## elementary step PF3* → PF2* + F* on the Si-terminated (011) surface of MnP-type RhSi (axes b < a < c)
optB88-vdW//rev-vdW-DF2 results
remark: the same calculation in rev-vdW-DF2 missed its lab check
activation barrier from the adsorbed reactant: 0.49 eV
energy of the transition state relative to the gas-phase reactant: -0.69 eV

## α-cristobalite SiO2(101) surface with 4.9 single silanol groups per nm², O atom (in C9H23Al2O2; bonded to C and 2 Al; one of 2 alike) of the adsorbed product of the step O-SiMe3* + [AlMe2(OiPr)]2 → O-Al2Me3(OiPr)2* + SiMe4 (earlier: SiMe3(NMe2) binds at O-H and loses NMe2 as HNMe2), adsorption density 0.61 nm⁻²
r2SCAN ΔSCF on r2SCAN+rVV10 geometries results
remark: not checked against measurements; the product may have lower forms
core-level O 1s binding-energy shift (relative to O bonded to C and 2 Al in gaseous [AlMe2(OiPr)]2): 0.15 eV
initial-state part of the O 1s shift (relative to O bonded to C and 2 Al in gaseous [AlMe2(OiPr)]2): 0.65 eV
final-state (screening) part of the O 1s shift (relative to O bonded to C and 2 Al in gaseous [AlMe2(OiPr)]2): -0.50 eV

## SiH3SiHSiH3* → SiH3SiH* + SiH3* on Si-terminated tetragonal MoSi2(112)
RPBE//rev-vdW-DF2 results
remark: the saddle is mainly another motion than the bond's breaking
activation barrier from the adsorbed reactant: 0.69 eV

## monoclinic indium gallium zinc oxide (InGaZnO4) (P2/m), v_{In} defect, Ga and Zn ordered in rows, charge -1, spin 1, on the In site with 6 O at a mean 2.19 Å, about C2h symmetry, nucleus: Ga with 5 O at 1.87 to 2.17 Å, 3.7 Å from the atom with the most spin, mean of 4 alike
DD-PBE0 on HSE06 geometries results
remark: this charge is never the stable one
quadrupole coupling eQVzz/h of ⁶⁹Ga: 10.4 MHz
net spin on the atom (in its Voronoi cell): -0.001 electrons

## amorphous Ta2O5 (4.7 OH/nm²) after the reaction Mo(CO)6 → Mo(CO)5* + CO, reaction Mo(CO)5* + H2 → Mo(CO)4(H2)* + CO, at a gas pressure of 10 Pa, in a 1.27 nm² simulation cell
transition-state theory on ωB97M-V//r2SCAN+rVV10 results
remark: not checked against measurements; one patch of a glass that a learned potential made; the adsorbed and transition states count from slightly different forms of the surface; the ligand could probably leave far faster unaided; the reference surface relaxed to a lower form; the saddle may be that of another motion; the slab has a lower form
log10 of the rate constant of the reaction from the adsorbed state in s⁻¹ (250 °C): 5.2

## Er-doped, O-deficient tetragonal ZrO2 (P42/nmc) with Er on 6.25% of cation sites and compensating vacancies on 1.56% of O sites, lattice-matched to the polar phase's (001) plane under 0% biaxial strain, own minimum-energy orientation, cation disorder from a single Zr30Er2O63 SQS
DFT-PBEsol results
remark: the same calculation in r2SCAN+rVV10 missed its lab check
mean static permittivity (at fixed strain): 49.3
static permittivity normal to the film (at fixed strain, with its fourfold axis in the film's plane): 64.2
lowest principal static permittivity (at fixed strain): 21.3
middle principal static permittivity (at fixed strain): 58.3
highest principal static permittivity (at fixed strain): 68.3

## cubic Mo-Zn compound MoZn7 (Fm-3m), r2SCAN-relaxed structure
DFT-r2SCAN results
product ρλ of resistivity and mean free path (constant mean free path): 16.5 ×10⁻¹⁶ Ω m²

## 5-layer stack of MoS2 in AbA BcB CaC AcA BaB stacking, sites labeled bottom to top, uppercase for anions and lowercase for cations
r2SCAN+rVV10 results
spacing between the facing atomic planes of layers 1 and 2 (from the bottom): 3.100 Å
spacing between the facing atomic planes of layers 2 and 3 (from the bottom): 3.091 Å
spacing between the facing atomic planes of layers 3 and 4 (from the bottom): 3.110 Å
spacing between the facing atomic planes of layers 4 and 5 (from the bottom): 3.100 Å

## ferroelectric orthorhombic HfO2, v_{O}-mediated C_{O} diffusion, path: the lowest for long-range travel along one line, charge -2
DFT-HSE06 results
remark: a rival form or path lies close; not checked against measurements
migration volume (positive if pressure raises the barrier): 2.7 Å³
slope of the migration barrier with tensile biaxial strain in the (001) plane: -254 meV/%
slope of the migration barrier with tensile strain under uniaxial stress along [100]: -64 meV/%

## aqueous Si-F hydrolysis on post-halogen-etch Si (SiH(SiH3)2-F cluster) with H3O⁺ as the acid, 1 M etchant, 3 more waters treated explicitly, associative channel
r2SCAN-D4/SMD//B3LYP-D4 results
remark: this method missed its lab check; the change with temperature is unreliable; probably too high, as the hydronium must stay beside the bond
log10 of the Eyring rate per bond in s⁻¹ (80 °C, 1 mol/L of etchant): -1.3
log10 of the Eyring rate per bond in s⁻¹ (160 °C, 1 mol/L of etchant): -0.6

## the gas-phase reaction RhF → Rh + F
a collision-limit estimate on PBE0-D3(BJ) results
remark: not checked against measurements; spin-orbit coupling is treated only roughly; a ground state's spin is unsure
log10 of an upper bound on the high-pressure rate constant in s⁻¹ (200 °C): -29.6
log10 of an upper bound on the high-pressure rate constant in s⁻¹ (300 °C): -21.8
log10 of an upper bound on the high-pressure rate constant in s⁻¹ (400 °C): -16.3

## dissociation of WOCl3 into WCl3 and O in the gas phase
CCSD(T)//ωB97X-D3(BJ) results
remark: not checked against measurements; some of this molecule's thresholds have a large triples correction
bond dissociation energy at 0 K: 7.06 eV

## oxygen vacancy in amorphous indium–gallium–zinc oxide (In:Ga:Zn atomic ratio 5:1:6), independent structural model 2 with 162 atoms
HISS + transition-state theory with r2SCAN prefactors results
remark: a learned potential made the glass; not checked against measurements; corrected for the glass's own relaxation
activation energy of the defect's diffusivity (charge +2, 100 to 400 °C): 1.66 eV
log10 of the diffusivity's Arrhenius prefactor in cm²/s (charge +2, 100 to 400 °C): -0.2

## NH3 on the (111) face of fluorinated bixbyite Y2O3 with 3.1 bridging F/nm², molecular adsorbate, areal density 0.52 nm⁻²
r2SCAN+rVV10 results
shortest bond from adsorbate N to surface Y: 2.54 Å
shortest hydrogen bond (N-H···F, from the adsorbate's H to the acceptor): 1.94 Å
largest change in N-H bond length on adsorption: 0.010 Å

## gas-phase reaction SbH2(OiPr) → SbH2 + OiPr
PBE0-D3(BJ) results
remark: not checked against measurements
bond dissociation enthalpy at 298 K: 258.9 kJ/mol
reaction entropy at 298 K and 1 bar: 164 J/(mol K)

## gas-phase reaction Hf(CH3O)(MeCp)2(CH3) + C6H5OH → Hf(OC6H5)(CH3O)(MeCp)2 + CH4, second reactant: a molecular model of a phenolic hydroxyl; surface modeled: an oxidised carbon mask, or a resist
transition-state theory with Eckart tunneling on PW6B95-D3(BJ)//ωB97X-D3(BJ) results
remark: not checked against measurements
log10 of the rate constant in cm³ molecule⁻¹ s⁻¹ (100 °C, high-pressure limit): -20.3
log10 of the rate constant in cm³ molecule⁻¹ s⁻¹ (200 °C, high-pressure limit): -19.6
log10 of the rate constant in cm³ molecule⁻¹ s⁻¹ (300 °C, high-pressure limit): -19.0
log10 of the rate constant in cm³ molecule⁻¹ s⁻¹ (400 °C, high-pressure limit): -18.6

## amorphous 2:2:1 indium-gallium-zinc oxide, O atom (bonded to 2 In and 1 Ga at 1.89 to 2.12 Å), no defects, quench #5
LAK on r2SCAN geometries results
remark: such values missed their lab check; a learned potential made the glass
quadrupole coupling C_Q of ¹⁷O: 4.42 MHz

## amorphous 2:1:1 indium-gallium-zinc oxide, 14 O atoms (those within 4 Å of the defect) at an O vacancy (charge +2; the missing O was bonded to 2 In and 2 Zn; nearest metals Zn at 2.2 Å, Zn at 2.4 Å, In at 2.5 Å, In at 2.7 Å and Ga at 2.9 Å)
DFT-r2SCAN results
remark: not checked against measurements; a learned potential made the glass; includes a lasting rearrangement of the glass; without the cell's charged background, about 0.2 eV higher per unit of positive charge
mean initial-state O 1s binding-energy shift (relative to the same atoms without the defect): 0.23 eV

## non-crystalline Ga-Zn oxide of metal composition Ga:Zn = 2:1, H atom (neighbours Ga at 1.73 Å (which has 3 O), Zn at 1.83 Å (3 O), Ga at 2.13 Å (4 O); nearest O at 2.46 and 2.62 Å; H at 1.77 Å) at an O vacancy holding two H (charge +1; as two H on metals; the missing O was bonded to 2 Ga and 1 Zn; nearest metals Zn at 1.8 Å, Ga at 1.9 Å, Ga at 2.2 Å, Ga at 3.0 Å and Ga at 3.3 Å)
HSE06 on r2SCAN geometries results
remark: a learned potential made the glass; the structure isn't a minimum in HSE06; this form is never the stable one in HSE06
net s spin on the atom (in its PAW sphere): 0.127 electrons

## Ru(0001): SiHOC(CF3)(CHC(CF3)(O))* -> SiOC(CF3)(CHC(CF3)(O))* + H*
r2SCAN+rVV10//rev-vdW-DF2 results
remark: the same calculation in rev-vdW-DF2 missed its lab check
activation barrier from the adsorbed reactant: 0.04 eV

## gas-phase reaction B(nBu)Cl2 → BHCl2 + C4H8, C4H8: 1-butene
transition-state theory on r2SCAN-D4//PBE0-D3(BJ) results
remark: not checked against measurements
log10 of the high-pressure rate constant in s⁻¹ (200 °C): -3.9
log10 of the high-pressure rate constant in s⁻¹ (300 °C): -0.9
log10 of the high-pressure rate constant in s⁻¹ (400 °C): 1.2

## COOH on Mo(110) with 7.1 preadsorbed F atoms per nm², 1.12 nm² of surface per periodic cell
rev-vdW-DF2 results
shortest bond from adsorbate O to surface Mo: 2.18 Å
shortest bond from adsorbate C to surface Mo: 2.16 Å
longest O-C bond length within the adsorbate: 1.36 Å
O-H bond length within the adsorbate: 0.98 Å

## CH3CH* dissociation to CH2CH* and H* on the Mo/N termination of β-Mo2N(001)
rev-vdW-DF2 results
C-H distance in the transition state (breaking bond): 1.67 Å
magnitude of the transition state's imaginary frequency (rigid slab): 811 cm-1
net Bader charge on the adsorbate in the transition state: -0.86 e
zero-point correction to the forward barrier: -0.08 eV

## 2H-MoTe2, F_{i} defect
DD-RSH-CAM results
remark: a lower state may be missing; this method missed its lab check
transition level above valence band (+1/-1): 0.24 eV
transition level below conduction band (+1/-1): 0.90 eV

## amorphous In-Ga-Zn oxide (In:Ga:Zn = 3:2:1), Ga atom (bonded to 5 O; 2.93 Å from the defect) at interstitial H (charge -1; as a hydroxyl; nearest metals Zn at 2.6 Å, Ga at 2.6 Å, In at 2.8 Å, Ga at 2.9 Å and Zn at 3.3 Å)
LAK on r2SCAN geometries results
remark: such values missed their lab check; a learned potential made the glass; metals trap two of the electrons, and in HSE06 such forms are almost never as stable as charge +1; includes a lasting rearrangement of the glass
quadrupole coupling C_Q of ⁷¹Ga: 24.2 MHz

## CH3CH2CH2CH on Si-terminated C54-TiSi2(111)
RPBE//rev-vdW-DF2 results
remark: the same calculation in rev-vdW-DF2 missed its lab check
formation energy (against CH4(g) and H2(g)): 3.93 eV

## polar orthorhombic (Pca21) HfO2 with Y on 12.5% of the cation sites and compensating vacancies on 3.12% of the O sites, with the dopants filling adjacent cation planes in turn, normal to the polar phase's a axis, stress-free, Hf28Y4O62 cell
DFT-r2SCAN results
mean static permittivity (at fixed strain): 22.8
static permittivity along the long axis a (at fixed strain): 19.6
static permittivity along b (at fixed strain): 23.2
static permittivity along the polar axis c (at fixed strain): 25.5

## β-Si3N4(0001) with 6.0 OH and 6.0 NH per nm², carrying the product of O-H* + Ru(EtCp)2 → O-Ru(EtCp)* + EtCpH, reaction Ru(EtCp)* + H2 → RuH(EtCp)* + H* (with that H on an atom that held the fragment), 1.50 nm² cell, gas at 10 Pa
transition-state theory on optB88-vdW//r2SCAN+rVV10 results
remark: not checked against measurements; includes a rearrangement of the surface; the product can fall back, so it assumes a further step that takes 1 s; the slab has a lower form
log10 of the net rate per site in s⁻¹, ignoring competing reactions (150 °C): -12.8
log10 of the net rate per site in s⁻¹, ignoring competing reactions (250 °C): -12.4
log10 of the net rate per site in s⁻¹, ignoring competing reactions (350 °C): -12.2
log10 of the net rate per site in s⁻¹, ignoring competing reactions (450 °C): -12.1

## Cu2O(100) with 5.6 bridging OH per nm² (a model of copper's native oxide), reaction WF6 → WF5* + F* (with one of the surface's OH pulled off it and onto the W in the product's settled form, so that the unit has no bond to the surface), 1.43 nm² cell
r2SCAN+rVV10 results
W-O distance at the transition state (a bond that the reaction forms): 1.97 Å
F-Cu distance at the transition state (a bond that the reaction forms): 1.85 Å
W-F distance at the transition state (a bond that the reaction breaks): 2.74 Å
lower bound on the transition state's imaginary frequency: 75 cm-1

## O_S point defect in suspended monolayer 1T-SnS2
r2SCAN+rVV10 + spin-orbit coupling results
remark: such values missed their lab check
transition level above valence band (+2/0): -0.44 eV
transition level below conduction band (+2/0): 2.40 eV
transition level relative to the vacuum level (+2/0): -7.55 eV

## Cu(cyclo[CCHCHCHCH])(P(CH3)3) adsorbed on Al-terminated θ-CuAl2(001)
rev-vdW-DF2 results
remark: this method missed its lab check; some starts fell apart, so it may be short-lived
formation energy (against Cu(s), CH4(g), PH3(g) and H2(g)): 5.86 eV

## gallium antimonide (GaSb), F_{Sb} defect, charge q = 0, off-site relaxation of F, quasi-interstitial beside the vacant site
DFT-r2SCAN results
distance from F to Ga (the 2 nearest Ga among the neighbors of F and of its starting site): 2.04 Å
stretching force constant between F and Ga (the 2 nearest Ga among the neighbors of F and of its starting site): 1.9 eV/Å²
distance from F to Ga (the 3rd to 4th nearest Ga among the neighbors of F and of its starting site): 3.23 Å
stretching force constant between F and Ga (the 3rd to 4th nearest Ga among the neighbors of F and of its starting site): 0.0 eV/Å²